Computed values

We ran PBEsol on Se replacing O (site 1 of 9) in breyite (calcium metasilicate) (1 out of 36) and found that its energy of substitution is 4.94 eV.
When Mg replacing Ca in CaWO4 (calcium tungsten oxide) in C2/c (1 out of 4) is calculated with BEEF-vdW, the calculated widest DOS gap near the Fermi level E_F is 3.815 eV and the calculated gap between the highest occupied and lowest unoccupied levels is 3.815 eV.
We ran PBEsol on the (1 0 0) surface of Cs2CuAuCl6 in I4/mmm (slab thickness = 14.2 Å) and found that its IP is 5.92 eV.
When a neutral I-on-Pb antisite defect (8-fold site) in Pb4F7I in Cmcm (24-atom cell, μ_i = μ_i(pure element)) is calculated with mBEEF (remark: doubtful: it includes the strain energy of another functional's geometry), the E_f is 6.20 eV.
When Mn replacing Ir in IrO2 (iridium dioxide) in P4_2/mnm (1 out of 8) is calculated with r2SCAN, the DOS within ~0.4 eV of E_F is 0.422 states/eV per atom, the spin polarization P close to the Fermi level is 6.16 %, the cell spin magnetic moment is 1.564 Bohr magnetons and the largest local magnetic moment (spin contribution) is 2.588 Bohr magnetons.
We ran PBEsol on Co replacing Si in Cu2SiS3 in Cmc2_1 (16.7% Co-doped) (remark: doubtful: the moment doesn't fit the electron count, so bands are partly filled on this k-mesh) and found that its cell spin magnetic moment is 1.873 Bohr magnetons and its largest local magnetic moment (spin contribution) is 1.333 Bohr magnetons.
When TiW7 in Im-3m is calculated with HSE06, the DOS within ~0.4 eV of E_F is 0.362 states/eV per atom.
We ran HSE06 on the (11-20) surface of BeCdHgS3 in P3m1 (5.8 Å film) and found that its calculated electronic band gap is 2.73 eV.
We ran HSE06 on AgBS2 in P2_1 and found that its calculated smallest direct gap is 2.257 eV.
We ran r2SCAN on P replacing Se in a sheet of Nb2WS4Se2 (1 out of 8) (remark: doubtful) and found that its WF is 6.05 eV.
When BeZn4S3Te2 in R3m is calculated with r²SCAN+rVV10+SOC (remark: doubtful: it includes the strain energy of another functional's geometry), the ΔE_f is -0.71 eV/atom.
When Ga4As3Bi in P-43m is calculated with HSEsol, the calculated gap between the highest occupied and lowest unoccupied levels is 0.166 eV.
When the (11-20) surface of La2ZnPtO6 in R-3 (slab thickness = 11.4 Å) is calculated with HISS+SOC, the IP is 6.97 eV.
We ran r2SCAN on Li replacing Zn (site 1 of 5) in MgZn5SSe5 in Cm (1 out of 15) and found that its energy of substitution is 0.38 eV.
When the (1 1 0) surface of BiGaSe3 in P2_1/m (slab thickness = 13.9 Å) is calculated with LDA (remark: doubtful: it includes the strain energy of another functional's geometry), the surface energy σ is 0.40 J/m².
We ran r2SCAN on K2AuIBr4 in C2/m (remark: doubtful) and found that its m_h* (harmonic average over directions) is 0.227 m_e.